Cs2LuAgF6 (110) surface (space group Fm-3m, no. 225), 6.4 Å slab by DFT-PBEsol → valence band maximum below the vacuum level 6.11 eV
Hf2AlN (11-20) surface (space group R-3m, no. 166), 6.3 Å slab by DFT-HSE06 (remark: doubtful: it includes the strain energy of another functional's geometry) → E_surf 2.04 J m-2
Zr2CoGa (100) surface (space group P2_1/m, no. 11), 10.2 Å slab by DFT-r2SCAN → work function Φ 3.71 eV
SbSBr (space group Pnma), neutral Sb-on-S antisite, 24-atom cell, from the pure elements by r2SCAN+D3(BJ) → defect formation enthalpy ΔHf 2.13 eV
CsTlF2 (001) surface (space group C2/m, no. 12), 16.2 Å slab by DFT-r2SCAN → E_surf 0.21 J m-2
TaPd2Zn, (110)-oriented film, thickness: approx. 8 Å by DFT-PBEsol → near-Fermi-level density of states (DOS, window half-width ≈ 0.2 eV) 0.685 states/eV per atom
CrMnSb2O8 (space group Cmmm, no. 65) by DFT-PBEsol (remark: not the ground state) → net magnetic moment μ 0.55 Bohr magnetons per atom
SrPtPoO6 (space group P312, no. 149), neutral O vacancy, 27 atoms per supercell by r2SCAN0 → calculated highest occupied to lowest unoccupied eigenvalue gap 2.250 eV